Simulation summary

PBEsol run on CuIn4MnSe8 (space group R3m), neutral In interstitial, 28-atom cell finished: largest displacement of a host atom = 2.140 Å
r2SCAN run on Y2AgGe2 (space group P4/mbm), neutral N interstitial, 30-atom cell finished: largest displacement of a host atom = 0.294 Å
r2SCAN run on Ag3Cu (space group P4/nmm), neutral Cu interstitial, 32-atom cell finished: largest displacement of a host atom = 0.800 Å
r2SCAN run on Mg3Y3IrPt2 (space group P31m), neutral Ir interstitial, 27-atom cell finished: largest displacement of a host atom = 0.634 Å
HSE06 run on AlCaSiN3 (space group P21, No. 4), neutral helium interstitial, supercell of 36 atoms finished: largest displacement of a host atom = 0.153 Å
PBEsol run on H4CoO2Br2 (space group C2/m, No. 12), neutral copper interstitial, supercell of 27 atoms finished: largest displacement of a host atom = 1.877 Å
r²SCAN+D3(BJ) run on As (space group P-3m1), neutral As interstitial, 36-atom cell finished: largest displacement of a host atom = 1.781 Å
r2SCAN run on CsCl-type CaPd (space group Pm-3m), neutral B interstitial, 32-atom cell finished: largest displacement of a host atom = 0.171 Å